Simulation summary

TiV$_2$CN$_2$ (space group P3m1, no. 156) / PET-OMat-S (machine-learned potential) / second-order elastic constant C$_{44}$ 140.8 GPa / polycrystalline Poisson's ratio ν (Hill average) 0.239 / aggregate compressional wave velocity V$_P$ 9.796 km/s / polycrystalline transverse sound velocity 5.739 km/s / Θ$_D$ (elastic) 903.9 K
Zn$_7$Se$_2$S$_4$Te (space group Cm, no. 8) / r²SCAN / direction-averaged hole mass m$_h$ (harmonic mean) 0.395 m_e / highest zone-center phonon frequency of the computed cell 325.6 cm^-1 / mixing energy relative to Zn$_7$Se$_6$Te and Zn$_7$S$_6$Te in the Imm2 structure 5.245 meV atom⁻¹
Ti$_4$ZnCoN$_2$ (space group Amm2, no. 38) / PBEsol / volume per atom 11.7 Å3/atom
ZrTiC (space group P-62m, no. 189) / HSE06 (remark: doubtful: it includes the strain energy of another functional's geometry) / E$_f$ -0.38 eV/atom
ordered Ba$_{0.5}$Ca$_{0.5}$AuP (space group P-3m1, no. 164) / PBEsol / second-order elastic constant C$_{44}$ 34.57 GPa / polycrystalline Poisson's ratio ν (Hill average) 0.267 / aggregate compressional wave velocity V$_P$ 4.006 km/s / polycrystalline transverse sound velocity 2.257 km/s / Θ$_D$ (elastic) 265.3 K
MgZnGeS$_4$ (space group I-4, no. 82), uniaxially strained by -2.4% along [110] / HSE06 / calculated E$_g$ 3.47 eV
BiSBr (space group P21/m) / r2SCAN+D3(BJ) / lowest optical-branch frequency at the BZ center (negative for an imaginary mode) 27.32 cm^-1
CuGeSb (space group P213) / LDA (remark: doubtful) / density of electronic states g(E) within roughly 0.4 eV on either side of the Fermi level 0.448 states/eV per atom